Compound	Case	Method	Remark	Mixing energy relative to isostructural Bi2Sb2SeTe5 and Bi2Sb2SeS5 sheets [meV per atom]
Bi2Sb2SeTe2S3	two-dimensional crystal	GGA-PBE	doubtful: the cell and its end members may not have kept one structure	-0.800